Computed values

formula, system, theory, remark, result
CH3 on the (110) surface of molybdenum precovered with 12.5 CO species per nm², A = 1.12 nm², RPBE//rev-vdW-DF2, the same calculation in rev-vdW-DF2 missed its lab check on clean surfaces, adsorption energy (negative if bound) -0.10 eV; change in adsorption energy from the clean surface (positive if weaker) 1.94 eV
H2 adsorbed on Rh(111) precovered with 4.0 CHC per nm², 1.01 nm² cell, optB88-vdW//rev-vdW-DF2, the same calculation in rev-vdW-DF2 missed its lab check on clean surfaces; the surface itself rearranges; an adsorbed state may be short-lived, adsorption energy (negative if bound) -0.23 eV
BH3 on B/Ir(211) at an B precoverage of 3.7 atoms/nm², A = 1.09 nm², r²SCAN+rVV10//rev-vdW-DF2, the same calculation in rev-vdW-DF2 missed its lab check on clean surfaces; a bond is so stretched that an adsorbate may be little more than its pieces; an adsorbed state may be short-lived, adsorption energy (negative if bound) -3.41 eV
O3 adsorbed on GaN(0001) with 3/4 of the surface Ga atoms capped by H, "intact molecule, surface coverage 0.95 nm^-2", rev-vdW-DF2//r²SCAN+rVV10, "not checked against measurements; the gap nearly closes, so it's sensitive to the cell and method; the slab has an unscreened polarization field; at best metastable, as a reacted form is lower in r2SCAN+rVV10; a bond of the surface opens", adsorption energy (negative if bound) -1.36 eV
"RuO4/rutile SnO2(110), hydroxylated (terminal OH: 4.7 nm⁻², bridging OH: 4.7 nm⁻²)", "intact molecule, surface coverage 0.78 nm^-2", r²SCAN+rVV10, not checked against measurements; depends on the slab's thickness, adsorption energy (negative if bound) -0.49 eV
hexafluoroacetylacetone (enol) adsorbed on a free monolayer of h-BN, "intact molecule, surface coverage 0.74 nm^-2", rev-vdW-DF2//r²SCAN+rVV10, not checked against measurements, adsorption energy (negative if bound) -0.51 eV
Al(N(CH3)2)2(dmap) adsorbed on Al-terminated NiAl(100), dmap: 1-dimethylamino-2-propoxide, r²SCAN+rVV10//rev-vdW-DF2, the same calculation in rev-vdW-DF2 missed its lab check, "adsorption energy (negative if bound) -3.55 eV; formation energy (against Al(s), CH4(g), H2O(g), NH3(g) and H2(g)) 3.74 eV"
"EtOH adsorbed on Si(111), with one F on each top Si atom", "intact molecule, surface coverage 0.87 nm^-2", r²SCAN+rVV10, not checked against measurements; an idealized termination, adsorption energy (negative if bound) -0.42 eV
"AlMe2(OiPr) adsorbed on chlorinated monoclinic HfO2(-111), with 2.3 terminal Cl and 6.9 bridging Cl per nm²", "intact molecule, surface coverage 0.76 nm^-2", HSE06-D3//r²SCAN+rVV10, "not checked against measurements; counts from the monomer, though the vapour can be largely dimers", adsorption energy (negative if bound) -0.98 eV
NH3 adsorbed on Ru(0001) precovered with 1.3 cod per nm², "1.59 nm² cell, cod: 1,5-cyclooctadiene", r²SCAN+rVV10//rev-vdW-DF2, the same calculation in rev-vdW-DF2 missed its lab check on clean surfaces, adsorption energy (negative if bound) -1.07 eV
MoCl5 adsorbate on a tetragonal MoSi2(112) slab with Si termination and a pre-existing Cl adlayer of 6.5 atoms nm⁻², A = 1.24 nm², rev-vdW-DF2, "this method missed its lab check on clean surfaces; the surface itself rearranges; the layer rearranges into a higher form than its reference, and a lower one may exist; an adsorbed state may be short-lived; may include a further rebuilding of the surface", adsorption energy (negative if bound) -1.19 eV
"InMe3 adsorbed on Ge(110), with one H on each top Ge atom", "intact molecule, surface coverage 0.74 nm^-2", rev-vdW-DF2//r²SCAN+rVV10, not checked against measurements, adsorption energy (negative if bound) -0.44 eV
"octafluorocyclobutane adsorbed on fluorinated β-Ga2O3(010), with 2.9 terminal F and 8.7 bridging F per nm²", "coverage 0.73 per nm², intact", HSE06-D3//r²SCAN+rVV10, "not checked against measurements; the surface is metastable, as it has a lower form", adsorption energy (negative if bound) -0.44 eV
"COS/monoclinic ZrO2(-111) adsorption system, bare surface", "intact molecule, surface coverage 0.75 nm^-2", ωB97M-V//r²SCAN+rVV10, not checked against measurements, adsorption energy (negative if bound) -1.52 eV
Cu(hfac)(cod) adsorbed on Al-terminated θ-CuAl2(001) precovered with 21.9 Cu per nm², "1.83 nm² cell, cod: 1,5-cyclooctadiene, hfac: hexafluoroacetylacetonate", r²SCAN+rVV10//rev-vdW-DF2, the same calculation in rev-vdW-DF2 missed its lab check on clean surfaces; the surface itself rearranges; the layer rearranges into a lower form than its reference; an adsorbed state may be short-lived; it may split as it lands; the layer is metastable, adsorption energy (negative if bound) -2.74 eV
InMe3 adsorbed on bare anatase TiO2(001), "intact molecule, surface coverage 0.78 nm^-2", HSE06-D3//r²SCAN+rVV10, "not checked against measurements; partly dissociated, with a bond stretched by over 18%; the real surface's reconstruction is left out; the surface is metastable, as it has a lower form; at best metastable, as a reacted form is lower in r2SCAN+rVV10; a bond of the surface opens", adsorption energy (negative if bound) -2.09 eV
SiH3Cl_ad on the CoSi(100) facet terminated by both Co and Si and already bearing CO at a surface density of 3.4 nm⁻², A = 1.17 nm², r²SCAN+rVV10//rev-vdW-DF2, the same calculation in rev-vdW-DF2 missed its lab check on clean surfaces; it may split as it lands; the slab's lower magnetic state isn't used, adsorption energy (negative if bound) -1.89 eV
ZrCl4 adsorbed on a hydroxylated MgO(111) surface with a bridging OH density of 13.1 nm⁻², "intact molecule, surface coverage 1.09 nm^-2", r²SCAN+rVV10, not checked against measurements, adsorption energy (negative if bound) -2.56 eV
Al(N(CH3)2)3 adsorbed on Al/Sc-terminated Al3Sc(111) precovered with 2.0 acac per nm², "2.03 nm² cell, acac: acetylacetonate", rev-vdW-DF2, "this method missed its lab check on clean surfaces; the layer rearranges into a higher form than its reference, and a lower one may exist", adsorption energy (negative if bound) -1.67 eV; change in adsorption energy from the clean surface (positive if weaker) 0.37 eV
Si2Cl6 adsorbed on Si-terminated CoSi2(111) precovered with 3.4 (Cp) per nm², 1.49 nm² cell, r²SCAN+rVV10//rev-vdW-DF2, the same calculation in rev-vdW-DF2 missed its lab check on clean surfaces; the search may have missed a lower arrangement of the layer, adsorption energy (negative if bound) -0.62 eV